DFT results

[r2SCAN] Cu (copper) (Fm-3m, no. 225), Al-S complex formed by replacing two Cu atoms with one Al and one S, 108-site supercell, 2.83 Å apart, on lattice sites 2.53 Å apart, sharing 4 host neighbours: shortest sulfur-copper distance = 2.37 angstrom, S off-site displacement = 0.24 angstrom